rock-salt CdTe (Fm-3m): theory against experiment

### Bulk modulus
| source | value | notes |
|---|---|---|
| rev-vdW-DF2 | 48.4 GPa | calculated |
| r²SCAN | 53.93 GPa | calculated |
| PET-MAD-S 1.6 (machine-learned potential) | 49.8 GPa | calculated |
| WC | 66.63 GPa | calculated |
| PBE | 46.99 GPa | calculated |
| PET-OMat-S (machine-learned potential) | 41.6 GPa | calculated |
| PET-OMAD-S (machine-learned potential) | 49.27 GPa | calculated |
| vdW-DF-cx | 58.53 GPa | calculated |
| rVV10 | 47.64 GPa | calculated |
| CHGNet 0.3.0 (machine-learned potential) | 48.44 GPa | calculated |
| r²SCAN+rVV10 | 57 GPa | calculated |
| LDA | 62.65 GPa | calculated |
| PBEsol | 56.58 GPa | calculated |
| MACE-MPA-0 (machine-learned potential) | 44.2 GPa | calculated |
| measured | 68.7 GPa | 6-coordinate, high-pressure phase |